DFT results

Calculations on orthorhombic Y2SiO4S (Pbcm) with r²SCAN yield a vibrational Helmholtz free energy at 50 K of 72 meV per atom, a vibrational Helmholtz free energy at 100 K of 71 meV per atom, a vibrational Helmholtz free energy at 200 K of 62 meV per atom, a vibrational Helmholtz free energy at 298 K of 46 meV per atom, a vibrational Helmholtz free energy at 600 K of -39 meV per atom and a vibrational Helmholtz free energy at 1000 K of -205 meV per atom. With r²SCAN + SOC, we obtain for cubic Li2MgPb (Fm-3m) (remark: The undoped crystal's own electrons and holes change the coefficient by 10 μV/K or more up to 10²¹ per cm³ at 300 K, up to 10²¹ at 600 K and up to 10²¹ at 900 K, and the second set's often at heavier doping and lower temperature too. Those values hang on the overlap, and on giving electrons and holes the same relaxation time. r2SCAN can close a real gap. HSE06 gives these bands no gap) a S (undoped, τ ∝ 1/DOS, 300 K) of -1 μV/K, a S (undoped, τ ∝ 1/DOS, 600 K) of -4 μV/K and a S (undoped, τ ∝ 1/DOS, 900 K) of -6 μV/K.